Simulation summary

When hexagonal La2O3 is calculated with revTPSS, the modulus of elasticity in shear (isotropic) is 44.1 GPa, the orientation-averaged Young's modulus is 118 GPa, the effective isotropic Poisson ratio is 0.334, the stiffness matrix element C11 is 209 GPa, the stiffness matrix element C12 is 124 GPa and the stiffness matrix element C13 is 83.6 GPa.